Simulation summary

| Crystal | Space group | Case | Functional | Remark | Result |
|---|---|---|---|---|---|
| beta-sodium borohydride | P42/nmc | copper in an interstitial position (Cu_{i}) | DFT-HSE06 | further charges may be stable | trap level Et − Ev (3+/2+) 0.87 eV; trap depth Ec − Et (3+/2+) 6.75 eV; trap level Et − Ev (2+/1+) 0.87 eV; trap depth Ec − Et (2+/1+) 6.74 eV; trap level Et − Ev (1+/1−) 6.10 eV; trap depth Ec − Et (1+/1−) 1.52 eV |
| sinoite (disilicon dinitride oxide) | - | pair made of phosphorus on the silicon site and boron on the silicon site (PSi–BSi) | DFT-r2SCAN | some electrons of B_Si–P_Si(-4) may be the host's own; B_Si–P_Si(-4) may not be converged; the host may rearrange around B_Si–P_Si(-4) | trap level Et − Ev (2−/4−) 5.84 eV |